Relaxed structures from a DFT study of Al(N(CH3)2)3 adsorbed on Al-terminated RuAl(100) precovered with 1.9 chd per nm²

They can include metastable forms and reference structures, such as a clean host or a free molecule. Learned potentials proposed many of the starting structures, and made any amorphous part.

A slab (Al73C24H42N3Ru54), relaxed in rev-vdW-DF2 with the first 72 atoms held:
196
Lattice="12.6974 0 0 0 12.6974 0 0 0 30" pbc="T T F"
Al 0 0 6
Al 4.233 0 6
Al 8.465 0 6
Al 2.116 2.116 6
Al 6.349 2.116 6
Al 10.581 2.116 6
Al 0 4.233 6
Al 4.233 4.233 6
Al 8.465 4.233 6
Al 2.116 6.349 6
Al 6.349 6.349 6
Al 10.581 6.349 6
Al 0 8.465 6
Al 4.233 8.465 6
Al 8.465 8.465 6
Al 2.116 10.581 6
Al 6.349 10.581 6
Al 10.581 10.581 6
Ru 2.116 0 7.496
Ru 6.349 0 7.496
Ru 10.581 0 7.496
Ru 0 2.116 7.496
Ru 4.233 2.116 7.496
Ru 8.465 2.116 7.496
Ru 2.116 4.233 7.496
Ru 6.349 4.233 7.496
Ru 10.581 4.233 7.496
Ru 0 6.349 7.496
Ru 4.233 6.349 7.496
Ru 8.465 6.349 7.496
Ru 2.116 8.465 7.496
Ru 6.349 8.465 7.496
Ru 10.581 8.465 7.496
Ru 0 10.581 7.496
Ru 4.233 10.581 7.496
Ru 8.465 10.581 7.496
Al 0 0 8.993
Al 4.233 0 8.993
Al 8.465 0 8.993
Al 2.116 2.116 8.993
Al 6.349 2.116 8.993
Al 10.581 2.116 8.993
Al 0 4.233 8.993
Al 4.233 4.233 8.993
Al 8.465 4.233 8.993
Al 2.116 6.349 8.993
Al 6.349 6.349 8.993
Al 10.581 6.349 8.993
Al 0 8.465 8.993
Al 4.233 8.465 8.993
Al 8.465 8.465 8.993
Al 2.116 10.581 8.993
Al 6.349 10.581 8.993
Al 10.581 10.581 8.993
Ru 2.116 0 10.489
Ru 6.349 0 10.489
Ru 10.581 0 10.489
Ru 0 2.116 10.489
Ru 4.233 2.116 10.489
Ru 8.465 2.116 10.489
Ru 2.116 4.233 10.489
Ru 6.349 4.233 10.489
Ru 10.581 4.233 10.489
Ru 0 6.349 10.489
Ru 4.233 6.349 10.489
Ru 8.465 6.349 10.489
Ru 2.116 8.465 10.489
Ru 6.349 8.465 10.489
Ru 10.581 8.465 10.489
Ru 0 10.581 10.489
Ru 4.233 10.581 10.489
Ru 8.465 10.581 10.489
Al 2.104 2.122 11.941
Al 6.357 2.109 11.943
Al 6.334 6.355 11.949
Al -0.001 12.69 11.947
Al 8.441 0.005 11.97
Al 10.588 2.129 11.962
Al 8.476 4.209 11.957
Al 12.687 4.249 11.967
Al 4.226 4.263 11.953
Al 2.112 6.374 12.04
Al 10.612 6.352 11.976
Al 0.028 8.448 12.003
Al 4.185 8.475 12.02
Al 8.475 8.475 11.951
Al 2.116 10.545 11.991
Al 6.35 10.591 11.957
Al 10.585 10.553 11.966
Al 4.245 12.681 11.964
Ru 4.199 2.096 13.439
Ru 8.503 6.312 13.446
Ru 2.143 0.04 13.47
Ru 6.334 0.009 13.522
Ru 0.027 2.107 13.493
Ru 8.482 2.104 13.504
Ru 2.119 4.183 13.518
Ru 6.375 4.242 13.462
Ru 10.54 4.263 13.542
Ru 10.558 8.443 13.542
Ru 6.354 8.47 13.471
Ru 4.232 10.619 13.534
Ru 8.504 10.618 13.51
Ru 12.67 10.572 13.496
Ru 10.548 12.667 13.456
Ru 12.669 6.342 13.569
Ru 4.242 6.384 13.58
Ru 2.138 8.445 13.969
Al 6.333 2.131 14.697
Al 10.606 2.078 14.746
Al 4.271 4.2 14.703
Al 8.439 8.446 14.733
Al 6.388 10.602 14.733
Al 12.665 12.695 14.725
Al 12.663 4.201 14.752
Al 6.431 6.342 14.76
Al 12.586 8.468 14.839
Al 2.088 10.716 14.769
Al 2.108 6.149 14.942
Al 8.452 0.039 14.998
Al 2.113 2.099 15.024
Al 8.436 4.18 14.974
Al 4.421 8.55 14.973
Al 10.572 10.59 14.997
Al 4.249 0.055 15.054
Al 10.492 6.343 15.105
H 4.544 1.818 16.704
Al 2.328 8.215 16.669
H 1.776 0.507 16.817
C 3.927 0.906 16.912
C 2.46 1.386 16.928
N 2.166 6.269 16.936
N 4.237 8.691 16.948
H 8.719 9.42 16.949
H 10.328 3.345 16.99
C 8.305 4.182 17.04
H 4.175 5.58 17.025
H 3.49 10.7 17.021
C 8.515 0.022 17.068
C 10.481 10.685 17.066
H 0.746 10.792 17.13
H 7.128 11.043 17.092
H 0.651 4.814 17.236
C 10.019 6.421 17.168
H 0.073 6.512 17.202
H 7.592 3.374 17.282
C 7.746 5.506 17.34
C 8.556 6.609 17.336
H 5.426 6.969 17.27
H 7.817 0.824 17.367
H 11.237 9.948 17.382
H 5.199 10.528 17.444
C 9.9 0.34 17.45
H 2.945 4.367 17.481
C 3.219 5.434 17.545
C 0.888 5.859 17.534
H 10.549 7.33 17.512
C 4.211 10.043 17.531
C 10.847 12.056 17.452
H 6.686 5.587 17.597
H 8.144 7.591 17.582
C 9.101 10.251 17.586
C 8.043 11.372 17.636
H 10.171 1.358 17.737
C 9.68 3.925 17.684
C 5.207 7.928 17.746
H 11.877 12.301 17.733
H 6.156 8.49 17.82
N 1.39 8.999 18.038
H 11.483 5.031 18.079
C 10.405 5.217 18.068
C 0.972 10.38 18.13
C 2.072 2.094 18.173
H 1.048 2.492 18.233
H 5.419 0.083 18.298
C 4.38 0.458 18.307
H 9.567 3.293 18.582
H 3.361 5.669 18.616
H 0.928 5.875 18.636
H 9.208 9.806 18.593
H 3.941 10.001 18.6
H 1.742 11.035 18.597
H 0.057 10.485 18.741
H 7.712 11.509 18.683
H 3.737 12.335 18.67
H 4.843 7.742 18.773
H 5.05 2.373 19.091
H 10.127 5.478 19.106
C 2.892 2.256 19.23
C 4.257 1.625 19.299
H 2.047 7.477 19.371
C 1.563 8.464 19.382
H 0.594 8.36 19.913
H 2.197 9.13 20.006
H 2.548 2.826 20.099
H 4.448 1.275 20.33

A slab (Al73C24H42N3Ru54), relaxed in rev-vdW-DF2 with the first 72 atoms held:
196
Lattice="12.6974 0 0 0 12.6974 0 0 0 30" pbc="T T F"
Al 0 0 6
Al 4.233 0 6
Al 8.465 0 6
Al 2.116 2.116 6
Al 6.349 2.116 6
Al 10.581 2.116 6
Al 0 4.233 6
Al 4.233 4.233 6
Al 8.465 4.233 6
Al 2.116 6.349 6
Al 6.349 6.349 6
Al 10.581 6.349 6
Al 0 8.465 6
Al 4.233 8.465 6
Al 8.465 8.465 6
Al 2.116 10.581 6
Al 6.349 10.581 6
Al 10.581 10.581 6
Ru 2.116 0 7.496
Ru 6.349 0 7.496
Ru 10.581 0 7.496
Ru 0 2.116 7.496
Ru 4.233 2.116 7.496
Ru 8.465 2.116 7.496
Ru 2.116 4.233 7.496
Ru 6.349 4.233 7.496
Ru 10.581 4.233 7.496
Ru 0 6.349 7.496
Ru 4.233 6.349 7.496
Ru 8.465 6.349 7.496
Ru 2.116 8.465 7.496
Ru 6.349 8.465 7.496
Ru 10.581 8.465 7.496
Ru 0 10.581 7.496
Ru 4.233 10.581 7.496
Ru 8.465 10.581 7.496
Al 0 0 8.993
Al 4.233 0 8.993
Al 8.465 0 8.993
Al 2.116 2.116 8.993
Al 6.349 2.116 8.993
Al 10.581 2.116 8.993
Al 0 4.233 8.993
Al 4.233 4.233 8.993
Al 8.465 4.233 8.993
Al 2.116 6.349 8.993
Al 6.349 6.349 8.993
Al 10.581 6.349 8.993
Al 0 8.465 8.993
Al 4.233 8.465 8.993
Al 8.465 8.465 8.993
Al 2.116 10.581 8.993
Al 6.349 10.581 8.993
Al 10.581 10.581 8.993
Ru 2.116 0 10.489
Ru 6.349 0 10.489
Ru 10.581 0 10.489
Ru 0 2.116 10.489
Ru 4.233 2.116 10.489
Ru 8.465 2.116 10.489
Ru 2.116 4.233 10.489
Ru 6.349 4.233 10.489
Ru 10.581 4.233 10.489
Ru 0 6.349 10.489
Ru 4.233 6.349 10.489
Ru 8.465 6.349 10.489
Ru 2.116 8.465 10.489
Ru 6.349 8.465 10.489
Ru 10.581 8.465 10.489
Ru 0 10.581 10.489
Ru 4.233 10.581 10.489
Ru 8.465 10.581 10.489
Al 10.592 2.117 11.947
Al 8.469 4.236 11.943
Al 2.12 6.336 11.941
Al 4.235 8.487 11.949
Al 0.007 0.009 11.978
Al 4.257 0.013 12.029
Al 2.115 2.122 11.969
Al 6.328 2.08 11.98
Al 0.012 4.219 11.983
Al 4.21 4.213 11.971
Al 6.364 6.354 11.95
Al 10.57 6.361 11.969
Al 8.478 8.47 11.961
Al 12.685 8.465 11.958
Al 2.128 10.596 11.954
Al 6.358 10.609 12.026
Al 10.572 10.569 11.97
Al 8.431 12.679 11.979
Ru 2.071 0.008 13.515
Ru 4.224 2.149 13.547
Ru 8.453 2.105 13.456
Ru 12.686 2.14 13.548
Ru 2.116 4.241 13.545
Ru 10.6 4.242 13.496
Ru 6.32 4.261 13.46
Ru 4.261 6.322 13.453
Ru 8.463 6.339 13.507
Ru 12.69 6.346 13.455
Ru 6.355 8.423 13.503
Ru 2.082 8.466 13.461
Ru 10.624 8.486 13.537
Ru 8.495 10.574 13.536
Ru 12.665 10.558 13.5
Ru 10.614 12.672 13.464
Ru 4.256 10.61 13.56
Ru 6.327 12.672 13.972
Al 10.57 2.11 14.732
Al 8.459 4.226 14.717
Al 2.132 6.36 14.708
Al 4.202 8.433 14.69
Al 8.503 8.439 14.741
Al 2.083 10.564 14.714
Al 2.089 2.14 14.775
Al 6.349 2.245 14.784
Al 8.595 12.695 14.778
Al 10.595 6.351 14.853
Al 4.033 0.05 14.967
Al 12.668 0.004 15.006
Al 12.689 4.321 15.029
Al 6.367 6.324 14.982
Al 0.013 8.384 14.992
Al 6.392 10.372 14.966
Al 4.222 4.309 15.067
Al 10.646 10.577 15.061
Al 6.148 12.484 16.645
H 1.935 6.816 16.665
H 8.411 1.931 16.915
H 5.765 3.873 16.933
C 5.782 5.993 16.89
H 5.038 6.826 16.939
H 10.18 12.087 16.897
C 12.328 12.105 16.909
N 4.203 0.08 16.961
C 4.979 4.673 16.952
C 12.303 4.81 17.018
N 6.424 10.531 16.957
H 0.426 11.328 17.009
C 10.997 11.319 16.965
H 4.668 2.151 17.147
C 11.146 5.752 17.072
C 12.655 7.758 17.052
H 4.548 9.527 17.145
H 8.491 11.008 17.133
C 11.351 7.119 17.166
H 3.242 10.881 17.15
H 10.14 5.37 17.284
H 10.482 7.766 17.334
H 2.947 1.748 17.398
H 8.102 9.283 17.375
H 11.998 3.844 17.463
C 1.13 6.854 17.459
C 3.99 1.403 17.571
H 12.658 8.723 17.586
C 7.752 10.322 17.558
C 5.505 9.628 17.676
C 3.288 11.854 17.656
H 2.272 12.277 17.659
H 1.656 4.778 17.786
C 0.758 5.412 17.847
H 5.952 8.625 17.753
C 8.147 1.642 17.945
N 7.057 0.689 17.953
C 6.725 6.103 18.044
H 7.579 6.795 17.971
C 12.431 0.323 18.133
H 0.612 0.995 18.091
H 11.545 0.987 18.153
C 4.33 4.591 18.341
H 1.691 7.323 18.288
C 10.862 10.627 18.285
H 9.062 1.227 18.422
H 3.604 3.768 18.447
H 10.182 9.772 18.382
H 7.889 2.575 18.491
H 3.764 5.524 18.52
H 4.153 1.366 18.662
H 5.299 9.983 18.702
H 7.725 10.478 18.65
H 3.591 11.688 18.706
H 0.454 5.427 18.912
C 6.601 5.36 19.16
C 6.725 0.32 19.321
C 5.426 4.453 19.412
C 11.557 10.993 19.378
C 12.477 12.184 19.425
H 5.907 12.279 19.352
H 5.773 3.401 19.456
H 0.816 11.834 19.61
H 7.595 12.574 19.85
H 6.401 1.198 19.919
H 7.363 5.422 19.944
H 12.225 0.11 20.302
H 11.455 10.411 20.3
H 5.013 4.664 20.416

A slab (Al73C24H42N3Ru54), relaxed in rev-vdW-DF2 with the first 72 atoms held:
196
Lattice="12.6974 0 0 0 12.6974 0 0 0 30" pbc="T T F"
Al 0 0 6
Al 4.233 0 6
Al 8.465 0 6
Al 2.116 2.116 6
Al 6.349 2.116 6
Al 10.581 2.116 6
Al 0 4.233 6
Al 4.233 4.233 6
Al 8.465 4.233 6
Al 2.116 6.349 6
Al 6.349 6.349 6
Al 10.581 6.349 6
Al 0 8.465 6
Al 4.233 8.465 6
Al 8.465 8.465 6
Al 2.116 10.581 6
Al 6.349 10.581 6
Al 10.581 10.581 6
Ru 2.116 0 7.496
Ru 6.349 0 7.496
Ru 10.581 0 7.496
Ru 0 2.116 7.496
Ru 4.233 2.116 7.496
Ru 8.465 2.116 7.496
Ru 2.116 4.233 7.496
Ru 6.349 4.233 7.496
Ru 10.581 4.233 7.496
Ru 0 6.349 7.496
Ru 4.233 6.349 7.496
Ru 8.465 6.349 7.496
Ru 2.116 8.465 7.496
Ru 6.349 8.465 7.496
Ru 10.581 8.465 7.496
Ru 0 10.581 7.496
Ru 4.233 10.581 7.496
Ru 8.465 10.581 7.496
Al 0 0 8.993
Al 4.233 0 8.993
Al 8.465 0 8.993
Al 2.116 2.116 8.993
Al 6.349 2.116 8.993
Al 10.581 2.116 8.993
Al 0 4.233 8.993
Al 4.233 4.233 8.993
Al 8.465 4.233 8.993
Al 2.116 6.349 8.993
Al 6.349 6.349 8.993
Al 10.581 6.349 8.993
Al 0 8.465 8.993
Al 4.233 8.465 8.993
Al 8.465 8.465 8.993
Al 2.116 10.581 8.993
Al 6.349 10.581 8.993
Al 10.581 10.581 8.993
Ru 2.116 0 10.489
Ru 6.349 0 10.489
Ru 10.581 0 10.489
Ru 0 2.116 10.489
Ru 4.233 2.116 10.489
Ru 8.465 2.116 10.489
Ru 2.116 4.233 10.489
Ru 6.349 4.233 10.489
Ru 10.581 4.233 10.489
Ru 0 6.349 10.489
Ru 4.233 6.349 10.489
Ru 8.465 6.349 10.489
Ru 2.116 8.465 10.489
Ru 6.349 8.465 10.489
Ru 10.581 8.465 10.489
Ru 0 10.581 10.489
Ru 4.233 10.581 10.489
Ru 8.465 10.581 10.489
Al 10.568 6.353 11.946
Al 12.68 8.471 11.933
Al 4.236 0.01 11.959
Al 12.689 0.014 11.968
Al 2.1 2.125 12.007
Al 6.359 2.124 11.969
Al 10.592 2.108 11.974
Al 0.027 4.216 11.964
Al 4.244 4.244 11.993
Al 8.443 4.224 11.999
Al 2.127 6.333 11.97
Al 6.338 6.338 11.973
Al 4.247 8.439 11.966
Al 8.454 8.453 11.974
Al 2.113 10.601 11.955
Al 6.349 10.58 11.972
Al 10.587 10.6 11.955
Al 8.474 12.694 11.972
Ru 10.563 4.212 13.446
Ru 2.121 8.475 13.436
Ru 4.207 2.143 13.502
Ru 6.36 4.223 13.542
Ru 0.015 6.347 13.466
Ru 6.347 8.466 13.506
Ru 10.545 8.462 13.504
Ru 0.038 10.592 13.494
Ru 4.207 10.56 13.463
Ru 8.46 10.57 13.498
Ru 2.119 12.687 13.535
Ru 6.397 12.688 13.506
Ru 10.543 0.055 13.556
Ru 8.513 2.083 13.559
Ru 12.696 2.125 13.554
Ru 2.167 4.255 13.575
Ru 4.182 6.328 13.574
Ru 8.466 6.351 13.556
Al 6.361 2.104 14.739
Al 0.016 4.253 14.749
Al 6.321 6.343 14.745
Al 10.609 6.314 14.726
Al 0.002 8.474 14.686
Al 10.608 10.594 14.686
Al 4.257 12.682 14.717
Al 12.687 0 14.768
Al 4.196 8.478 14.862
Al 6.268 10.574 14.89
Al 2.121 2.118 15.03
Al 8.484 4.242 15.039
Al 2.053 6.449 14.993
Al 8.437 8.496 14.954
Al 2.139 10.527 15.003
Al 8.477 12.59 15.04
Al 10.601 2.174 15.067
Al 4.261 4.207 15.082
H 12.679 8.237 16.615
H 11.089 3.877 16.654
H 5.682 2.151 16.806
H 4.022 0.551 16.855
C 10.356 3.066 16.926
C 8.94 3.681 16.948
H 8.222 2.834 16.953
C 1.899 7.175 17.048
N 8.373 8.663 16.985
C 2.456 10.061 16.994
H 10.499 11.181 17.027
N 8.549 12.06 17.033
C 2.348 1.964 17.082
C 3.55 9.04 17.081
C 4.397 3.898 17.152
H 7.692 6.649 17.167
C 3.238 7.695 17.21
H 6.396 7.894 17.2
H 10.451 9.088 17.209
Al 7.435 10.416 17.18
H 4.567 9.36 17.34
H 1.573 1.225 17.364
H 4.047 6.979 17.397
H 10.029 7.37 17.372
C 0.782 8.151 17.412
H 2.818 11.008 17.435
H 6.785 0.438 17.541
C 3.73 1.424 17.5
C 4.861 2.474 17.501
H 5.172 4.619 17.478
H 1.755 6.199 17.52
C 7.421 7.657 17.526
H 10.453 0.173 17.59
C 9.69 8.401 17.602
C 9.903 11.915 17.601
C 2.096 3.266 17.743
H 0.396 10.266 17.716
H 8.316 1.32 17.844
C 3.1 4.178 17.803
C 1.244 9.563 17.804
C 7.824 0.341 17.888
C 10.81 2.538 18.239
H 1.123 3.47 18.202
H 0.176 7.72 18.231
H 4.986 11.49 18.176
H 11.774 2.009 18.27
C 8.69 4.441 18.255
H 7.673 4.87 18.284
H 2.969 5.112 18.349
H 9.399 5.287 18.337
H 3.66 0.978 18.509
H 5.355 2.474 18.49
H 7.43 7.643 18.628
H 9.855 11.558 18.647
H 9.653 8.5 18.701
N 6.661 10.402 18.841
H 7.805 0.008 18.939
H 1.517 9.533 18.877
C 5.439 11.128 19.112
C 10.132 2.706 19.39
C 8.874 3.524 19.478
H 7.988 2.864 19.581
H 4.682 10.493 19.622
H 5.607 12.015 19.765
H 8.218 9.423 19.891
C 7.26 9.932 20.072
H 10.515 2.263 20.315
H 8.892 4.125 20.406
H 6.601 9.22 20.614
H 7.467 10.768 20.778

A slab (Al73C24H42N3Ru54), relaxed in rev-vdW-DF2 with the first 72 atoms held:
196
Lattice="12.6974 0 0 0 12.6974 0 0 0 30" pbc="T T F"
Al 0 0 6
Al 4.233 0 6
Al 8.465 0 6
Al 2.116 2.116 6
Al 6.349 2.116 6
Al 10.581 2.116 6
Al 0 4.233 6
Al 4.233 4.233 6
Al 8.465 4.233 6
Al 2.116 6.349 6
Al 6.349 6.349 6
Al 10.581 6.349 6
Al 0 8.465 6
Al 4.233 8.465 6
Al 8.465 8.465 6
Al 2.116 10.581 6
Al 6.349 10.581 6
Al 10.581 10.581 6
Ru 2.116 0 7.496
Ru 6.349 0 7.496
Ru 10.581 0 7.496
Ru 0 2.116 7.496
Ru 4.233 2.116 7.496
Ru 8.465 2.116 7.496
Ru 2.116 4.233 7.496
Ru 6.349 4.233 7.496
Ru 10.581 4.233 7.496
Ru 0 6.349 7.496
Ru 4.233 6.349 7.496
Ru 8.465 6.349 7.496
Ru 2.116 8.465 7.496
Ru 6.349 8.465 7.496
Ru 10.581 8.465 7.496
Ru 0 10.581 7.496
Ru 4.233 10.581 7.496
Ru 8.465 10.581 7.496
Al 0 0 8.993
Al 4.233 0 8.993
Al 8.465 0 8.993
Al 2.116 2.116 8.993
Al 6.349 2.116 8.993
Al 10.581 2.116 8.993
Al 0 4.233 8.993
Al 4.233 4.233 8.993
Al 8.465 4.233 8.993
Al 2.116 6.349 8.993
Al 6.349 6.349 8.993
Al 10.581 6.349 8.993
Al 0 8.465 8.993
Al 4.233 8.465 8.993
Al 8.465 8.465 8.993
Al 2.116 10.581 8.993
Al 6.349 10.581 8.993
Al 10.581 10.581 8.993
Ru 2.116 0 10.489
Ru 6.349 0 10.489
Ru 10.581 0 10.489
Ru 0 2.116 10.489
Ru 4.233 2.116 10.489
Ru 8.465 2.116 10.489
Ru 2.116 4.233 10.489
Ru 6.349 4.233 10.489
Ru 10.581 4.233 10.489
Ru 0 6.349 10.489
Ru 4.233 6.349 10.489
Ru 8.465 6.349 10.489
Ru 2.116 8.465 10.489
Ru 6.349 8.465 10.489
Ru 10.581 8.465 10.489
Ru 0 10.581 10.489
Ru 4.233 10.581 10.489
Ru 8.465 10.581 10.489
Al 8.47 0.012 11.945
Al 2.122 6.33 11.949
Al 2.113 2.116 11.962
Al 6.345 2.123 11.957
Al 10.586 2.098 11.963
Al 0.009 4.231 11.971
Al 4.236 4.239 11.977
Al 8.454 4.244 11.971
Al 6.35 6.354 11.973
Al 10.573 6.369 11.953
Al 8.459 8.446 11.989
Al 4.244 8.47 11.976
Al 12.693 8.47 11.975
Al 2.114 10.587 11.979
Al 6.342 10.568 11.97
Al 10.591 10.585 11.975
Al 0 12.691 11.968
Al 4.226 12.686 11.955
Ru 4.229 2.113 13.52
Ru 12.684 2.14 13.527
Ru 8.475 2.152 13.498
Ru 10.58 4.226 13.455
Ru 0.001 6.345 13.493
Ru 8.461 6.336 13.539
Ru 4.234 6.377 13.524
Ru 2.119 8.468 13.454
Ru 10.614 8.508 13.533
Ru 8.465 10.574 13.457
Ru 2.119 12.678 13.513
Ru 6.341 12.672 13.489
Ru 10.584 12.682 13.528
Ru 2.079 4.218 13.563
Ru 6.39 4.232 13.57
Ru 6.313 8.496 13.569
Ru 12.664 10.548 13.567
Ru 4.265 10.55 13.555
Al 8.465 0.008 14.7
Al 2.106 6.365 14.729
Al 10.589 6.367 14.708
Al 2.098 2.093 14.778
Al 6.368 2.087 14.754
Al 4.233 4.25 14.754
Al 6.351 6.375 14.784
Al 8.479 8.484 14.846
Al 2.118 10.543 14.842
Al 4.241 12.672 14.761
Al 12.694 12.692 14.753
Al 10.569 2.126 14.852
Al 8.57 4.237 15.038
Al 12.597 4.261 14.995
Al 0.076 8.43 14.991
Al 4.141 8.472 15.045
Al 6.439 10.592 15.003
Al 10.49 10.585 15.047
H 11.087 6.179 16.688
H 1.563 6.449 16.685
H 7.955 12.554 16.659
C 9.04 3.884 17.038
C 9.966 2.717 17.094
C 11.993 4.194 17.067
C 0.686 8.448 17.067
C 3.638 8.754 17.053
C 9.087 9.1 17.117
C 2.715 9.92 17.12
C 10.004 10.274 17.053
C 7.057 10.569 17.062
C 11.335 2.894 17.181
C 7.718 9.272 17.198
C 1.341 9.745 17.195
H 9.564 1.716 17.289
H 11.966 2.013 17.339
H 9.497 8.103 17.316
H 0.701 10.625 17.329
H 3.121 10.927 17.279
H 2.047 0.8 17.363
H 7.086 8.392 17.364
H 8.069 3.591 17.481
C 11.105 5.379 17.483
C 1.566 7.256 17.473
H 4.599 9.032 17.517
H 10.967 9.998 17.52
C 7.931 11.765 17.466
H 0.263 4.19 17.596
H 12.415 8.441 17.593
H 6.091 10.572 17.588
H 9.032 5.935 17.814
H 3.636 6.678 17.765
H 9.999 12.33 17.817
C 9.657 5.027 17.87
C 3.02 7.59 17.853
C 9.373 11.421 17.869
H 4.385 0.646 18.305
H 11.577 5.925 18.32
H 1.095 6.715 18.314
H 7.444 12.324 18.286
H 0.69 0.205 18.361
C 1.665 0.716 18.409
H 1.488 1.753 18.767
H 9.666 4.72 18.934
H 3.023 7.873 18.924
H 9.353 11.12 18.935
N 2.589 -0.001 19.261
C 3.887 0.642 19.303
H 4.985 10.644 19.406
H 3.802 1.703 19.616
H 11.674 9.41 19.792
H 5.062 8.936 19.904
H 4.556 0.138 20.014
Al 2.168 11.125 20.034
H 11.343 11.902 20.027
H 0.565 8.722 20.215
C 4.804 9.96 20.247
N 0.443 10.821 20.412
C 12.537 9.504 20.485
H 12.682 0.162 20.719
N 3.431 10.045 20.703
C 12.195 11.874 20.737
H 5.522 10.218 21.053
H 3.321 8.071 21.496
H 12.156 9.279 21.504
C 3.171 9.128 21.799
H 11.765 11.734 21.75
H 2.139 9.234 22.163
H 3.851 9.318 22.653

A slab (Al73C24H42N3Ru54), relaxed in rev-vdW-DF2 with the first 72 atoms held:
196
Lattice="12.6974 0 0 0 12.6974 0 0 0 30" pbc="T T F"
Al 0 0 6
Al 4.233 0 6
Al 8.465 0 6
Al 2.116 2.116 6
Al 6.349 2.116 6
Al 10.581 2.116 6
Al 0 4.233 6
Al 4.233 4.233 6
Al 8.465 4.233 6
Al 2.116 6.349 6
Al 6.349 6.349 6
Al 10.581 6.349 6
Al 0 8.465 6
Al 4.233 8.465 6
Al 8.465 8.465 6
Al 2.116 10.581 6
Al 6.349 10.581 6
Al 10.581 10.581 6
Ru 2.116 0 7.496
Ru 6.349 0 7.496
Ru 10.581 0 7.496
Ru 0 2.116 7.496
Ru 4.233 2.116 7.496
Ru 8.465 2.116 7.496
Ru 2.116 4.233 7.496
Ru 6.349 4.233 7.496
Ru 10.581 4.233 7.496
Ru 0 6.349 7.496
Ru 4.233 6.349 7.496
Ru 8.465 6.349 7.496
Ru 2.116 8.465 7.496
Ru 6.349 8.465 7.496
Ru 10.581 8.465 7.496
Ru 0 10.581 7.496
Ru 4.233 10.581 7.496
Ru 8.465 10.581 7.496
Al 0 0 8.993
Al 4.233 0 8.993
Al 8.465 0 8.993
Al 2.116 2.116 8.993
Al 6.349 2.116 8.993
Al 10.581 2.116 8.993
Al 0 4.233 8.993
Al 4.233 4.233 8.993
Al 8.465 4.233 8.993
Al 2.116 6.349 8.993
Al 6.349 6.349 8.993
Al 10.581 6.349 8.993
Al 0 8.465 8.993
Al 4.233 8.465 8.993
Al 8.465 8.465 8.993
Al 2.116 10.581 8.993
Al 6.349 10.581 8.993
Al 10.581 10.581 8.993
Ru 2.116 0 10.489
Ru 6.349 0 10.489
Ru 10.581 0 10.489
Ru 0 2.116 10.489
Ru 4.233 2.116 10.489
Ru 8.465 2.116 10.489
Ru 2.116 4.233 10.489
Ru 6.349 4.233 10.489
Ru 10.581 4.233 10.489
Ru 0 6.349 10.489
Ru 4.233 6.349 10.489
Ru 8.465 6.349 10.489
Ru 2.116 8.465 10.489
Ru 6.349 8.465 10.489
Ru 10.581 8.465 10.489
Ru 0 10.581 10.489
Ru 4.233 10.581 10.489
Ru 8.465 10.581 10.489
Al 2.11 2.122 11.944
Al 6.356 2.107 11.945
Al 6.332 6.355 11.946
Al 8.476 8.476 11.947
Al 12.692 12.689 11.947
Al 8.443 0.006 11.973
Al 10.588 2.125 11.963
Al 8.475 4.209 11.958
Al 12.688 4.248 11.968
Al 4.224 4.259 11.952
Al 2.112 6.374 12.04
Al 10.612 6.351 11.978
Al 0.03 8.447 12.002
Al 4.184 8.476 12.019
Al 2.116 10.543 11.991
Al 6.35 10.596 11.956
Al 10.586 10.557 11.965
Al 4.246 12.686 11.967
Ru 8.493 6.318 13.445
Ru 2.132 0.036 13.462
Ru 6.338 0.011 13.53
Ru 0.031 2.105 13.495
Ru 4.204 2.096 13.454
Ru 8.479 2.103 13.507
Ru 2.116 4.185 13.519
Ru 6.371 4.241 13.457
Ru 10.542 4.258 13.533
Ru 10.562 8.448 13.53
Ru 6.357 8.473 13.463
Ru 4.234 10.622 13.529
Ru 8.505 10.618 13.508
Ru 12.672 10.568 13.499
Ru 10.549 12.665 13.466
Ru 12.677 6.339 13.574
Ru 4.239 6.384 13.575
Ru 2.146 8.44 13.985
Al 6.334 2.133 14.709
Al 10.605 2.084 14.744
Al 4.269 4.2 14.698
Al 8.442 8.449 14.73
Al 6.39 10.604 14.73
Al 12.661 12.691 14.729
Al 12.663 4.199 14.757
Al 6.423 6.343 14.752
Al 12.59 8.462 14.838
Al 2.092 10.715 14.77
Al 8.468 0.038 15.014
Al 4.229 0.071 15.043
Al 2.132 2.094 15.031
Al 8.429 4.195 14.964
Al 2.112 6.141 14.963
Al 4.433 8.554 14.968
Al 10.57 10.579 14.998
Al 10.491 6.352 15.054
Al 2.377 8.204 16.688
H 1.629 0.534 16.832
C 2.399 1.33 16.947
H 4.837 2.583 16.943
N 4.293 8.692 16.947
H 8.685 9.362 16.943
C 3.801 0.676 16.971
H 10.064 2.938 17.044
C 8.276 4.158 17.014
H 4.276 5.641 16.973
N 2.246 6.267 16.957
H 3.462 10.652 17.023
H 7.138 11.03 17.041
C 10.153 6.267 17.129
C 10.474 10.597 17.063
C 8.562 12.679 17.089
H 7.515 3.391 17.241
H 11.551 4.588 17.165
H 5.546 7.008 17.242
H 0.72 10.719 17.153
H 0.153 6.419 17.271
H 7.889 0.797 17.408
H 0.83 4.759 17.396
C 7.833 5.496 17.426
H 11.209 9.832 17.365
H 5.192 10.582 17.382
C 9.946 0.247 17.516
H 3.096 4.396 17.484
C 3.346 5.471 17.529
C 8.739 6.519 17.466
H 10.779 7.093 17.515
C 4.234 10.047 17.517
C 10.868 11.945 17.501
H 5.829 1.25 17.57
C 4.804 1.666 17.574
C 9.622 3.769 17.634
C 1.008 5.828 17.619
C 9.081 10.191 17.576
C 8.044 11.332 17.618
C 10.644 4.916 17.702
C 5.313 7.966 17.715
H 6.25 8.552 17.747
H 3.775 12.514 17.668
H 6.804 5.646 17.763
H 8.427 7.512 17.797
H 11.892 12.156 17.823
H 10.234 1.237 17.868
N 1.463 8.977 18.075
C 2.073 2.087 18.173
C 0.981 10.336 18.155
H 1.022 2.376 18.317
H 9.463 3.353 18.646
H 3.52 5.717 18.593
H 9.177 9.749 18.585
H 4.003 10.012 18.596
H 1.727 11.034 18.6
H 1.074 5.921 18.716
H 7.683 11.454 18.657
H 10.957 5.061 18.753
H 4.991 7.779 18.756
H 0.071 10.405 18.78
C 4.432 2.101 19.002
C 2.968 2.419 19.124
H 5.039 2.979 19.299
H 2.243 7.512 19.404
C 1.709 8.473 19.419
H 4.71 1.302 19.717
H 2.639 2.965 20.014
H 0.766 8.327 19.985
H 2.329 9.181 20.012
